Simulation summary

Task: estimate the rev-vdW-DF2//r2SCAN+rVV10 result for a neutral S atom on Si's site in clean Si(001)-2×1 with its top two layers of Ge (2.36 nm² simulation cell) (remark: r2SCAN+rVV10 missed its lab check; includes a rearrangement of the surface; may include the trapping of the dopant's carrier; the dopant has lost some of that site's bonds).
Answer: layer-9-to-layer-6 segregation energy, negative values favour segregation 0.00 eV

Task: estimate the ωB97M-V//PBE0-D3(BJ) result for the gas-phase reaction Fe(Me-amd)2 + H2O → Fe(OH)(Me-amd) + HMe-amd (Me-amd: N,N'-dimethylacetamidinato) (remark: not checked against measurements; a ground state's spin is unsure).
Answer: Gibbs free energy change of the reaction at 298 K and 1 bar 18 kJ mol⁻¹, Gibbs free energy change of the reaction at 500 K and 1 bar 7 kJ mol⁻¹ and Gibbs free energy change of the reaction at 700 K and 1 bar -5 kJ mol⁻¹

Q: What does rev-vdW-DF2 give for the reaction Rh(EtCp)(cod)* → Rh(cyclo[CH2CH2CHCHCH2CHCHCH])(EtCp)* + H* on Rh(111) precovered with 5.7 NH per nm² (1.57 nm² cell, cod: 1,5-cyclooctadiene) (remark: this method missed its lab check on clean surfaces' barriers; it binds differently on the clean surface)?
A: The ETS(covered) − ETS(clean), both relative to the gas phase is 1.02 eV.

Task: estimate the rev-vdW-DF2 result for MoO2Br2 + 5/2 SiH4 → MoSi2 + 1/2 SiBr4 + 3 H2 + 2 H2O, with MoSi2 solid and all other species gaseous (remark: this method missed its lab check, putting depositions too far uphill).
Answer: reaction energy (electronic) -2.68 eV, reaction free energy ΔG(T = 200 °C, pi = 1 bar for each gas) -3.32 eV, reaction free energy ΔG(T = 300 °C, pi = 1 bar for each gas) -3.50 eV and reaction free energy ΔG(T = 400 °C, pi = 1 bar for each gas) -3.69 eV